DFT results

r²SCAN+rVV10 predicts that double perovskite Cs2AgAsCl6 [Fm-3m] has an electron band mass of 0.36 m_0. r²SCAN gives SrCuScSe3 [Cmcm] an electron band mass of 0.78 m_0. r²SCAN gives PdSc2RuTe2 [P-4m2] an electron band mass of 0.61 m_0. r²SCAN predicts that NaLaSe2 [R-3m] has an electron band mass of 0.65 m_0. r²SCAN+rVV10 gives CdAs [Pbca] an electron band mass of 0.23 m_0. r²SCAN+rVV10 gives antimony selenoiodide (SbSeI) [P3m1] an electron band mass of 0.99 m_0. r²SCAN predicts that Pb2WO5 [C2/c] has an electron band mass of 1.03 m_0. r²SCAN gives SnGe2O6 [P312] an electron band mass of 0.20 m_0. r²SCAN+rVV10 gives zinc-blende GeSi an electron band mass of 0.29 m_0. r²SCAN gives TlAgMgCl6 [P312] an electron band mass of 0.71 m_0. r²SCAN gives Ga3O3(BO3) [P6_3/m] an electron band mass of 0.35 m_0. r²SCAN gives lead zirconate (PbZrO3) [Amm2] an electron band mass of 0.37 m_0. PBE gives CuAu2TaSe4 [P-42m] an electron band mass of 0.26 m_0. r²SCAN+D4 predicts that Li5CuI3Br3 [P31m] has an electron band mass of 0.37 m_0. r²SCAN+D4 predicts that α-bismuth monobromide has an electron band mass of 0.27 m_0. r²SCAN gives CuAlSi2As4 [I-4] an electron band mass of 0.37 m_0.